CoAuIn (11$\bar{2}$0) surface (P3m1), film 6.7 angstroms in thickness | vdW-DF-cx | E$_{vac}$ − E$_F$: 4.49 eV
CoMoAs$_2$ (P6$_3$/mmc) | r2SCAN meta-GGA | DOS near E$_F$ (about ±0.2 eV): 0.497 states/eV per atom
ordered Mg$_{0.5}$Hg$_{0.5}$S$_{0.25}$Te$_{0.75}$ (Cm) | GGA-PBEsol | V/N: 31.4 A^3/atom
Ta$_2$Mn$_2$NbNi (C2/m) | HSE06 hybrid DFT | computed band gap: 0.00 eV
TaWMo$_5$ (I4mm), neutral W vacancy (V$_{W}$), 35-atom supercell | r2SCAN meta-GGA | DOS near E$_F$ (about ±0.4 eV): 0.569 states/eV per atom
InSnBr$_3$ (0001) surface (R$\bar{3}$), film 14.2 angstroms in thickness | HLE17 | IP: 6.26 eV
LaGa$_6$Al (P4/mmm), Hg at the Ga position (Hg$_{Ga}$) (next to 2 Al and 3 Ga), substituted fraction x = 1/24 | PET-OMat-S (machine-learned potential) | substitution energy: 0.27 eV
Zr$_2$Sn (I4/mmm) | PET-MAD-S 1.6 (machine-learned potential) | VRH shear modulus G: 25.03 GPa | E$_{Hill}$: 69.63 GPa | second-order elastic constant C$_{11}$: 123.7 GPa | second-order elastic constant C$_{12}$: 122.7 GPa | second-order elastic constant C$_{13}$: 81.38 GPa | second-order elastic constant C$_{33}$: 143.1 GPa
ErCoGa$_5$ (P4/mmm), neutral Ga vacancy (V$_{Ga}$) (12-fold site), 28-atom supercell, referenced to the pure elements | MACE-MPA-0 (machine-learned potential) | defect formation enthalpy ΔH$_f$: 1.25 eV
La$_4$Pt$_3$Au (Pmm2), neutral Au antisite on the La site (Au$_{La}$) (next to 7 Pt), 32-atom supercell, referenced to the pure elements | r²SCAN+SOC (remark: doubtful: it includes the strain energy of another functional's geometry) | defect formation enthalpy ΔH$_f$: 1.96 eV
monoclinic zinc diphosphide | HSE06 hybrid DFT (remark: doubtful: it includes the strain energy of another functional's geometry) | ΔE$_f$: -0.31 eV atom⁻¹ [lab value: ZnP2 (phase not stated): formation enthalpy -24.3 kcal/mol, or -0.351 eV/atom (298 K)]
In$_8$N$_4$P$_2$SbAs (Cm) | GGA-PBEsol | average nearest-neighbor distance around As (CN = 4): 2.608 Å | average nearest-neighbor distance around Sb (CN = 4): 2.751 Å
HfW$_2$ (P6$_3$/mmc), Mn at the W position (Mn$_{W}$) (6-fold site), substituted fraction x = 1/24 | GGA-PBEsol | DOS near E$_F$ (about ±0.4 eV): 0.537 states/eV per atom
Mg$_4$La$_2$IrRh (Amm2) | PET-OMAD-S (machine-learned potential) | V/N: 22.4 A^3/atom
CaCu$_3$Sn$_4$O$_{12}$ (Im$\bar{3}$) | r2SCAN meta-GGA | computed max. energy gap near E$_F$: 1.731 eV | computed electronic gap between occupied and empty levels: 1.731 eV
Au$_3$Cu (Pm$\bar{3}$m), Na at the Cu position (Na$_{Cu}$), substituted fraction x = 1/8 | HSE12 | DOS near E$_F$ (about ±0.4 eV): 0.224 states/eV per atom
InP (indium(III) phosphide), thin (100)-oriented layer, thickness of about 14 Å, with substitution of the outermost P by As | DFT-LDA | IP: 5.04 eV
TaTcIrAl (1 1 0) surface (F$\bar{4}$3m), film 13.1 angstroms in thickness | TASK | DOS near E$_F$ (about ±0.2 eV): 0.331 states/eV per atom
YFePdSi$_2$ (I$\bar{4}$m2), neutral interstitial Fe (Fe$_{i}$), 25-atom supercell | r2SCAN meta-GGA | DOS near E$_F$ (about ±0.4 eV): 0.527 states/eV per atom
ordered Hg$_{0.875}$Zn$_{0.125}$Te (Amm2) | HSE06 hybrid DFT | computed electronic gap between occupied and empty levels: 0.136 eV
CoCrAs$_2$ (Pmn2$_1$) | DFT-LDA | DOS near E$_F$ (about ±0.4 eV): 0.837 states/eV per atom | spin polarization ratio near the Fermi energy: -10.25 % | largest local magnetic moment (spin contribution): 2.186 Bohr magnetons
RuB2 (Pmmn), Ti substituting for Ru, 1 in 8 | PET-OMAD-S (machine-learned potential) | substitution energy: -0.52 eV
AgInSO (P2/m) | HSE06 hybrid DFT | V/N: 17.8 A^3/atom
Pt$_9$AgCu$_2$ (P4/mmm), In at the Ag position (In$_{Ag}$), substituted fraction x = 1/4 | r²SCAN+SOC (remark: doubtful: it includes the strain energy of another functional's geometry) | substitution energy: -1.54 eV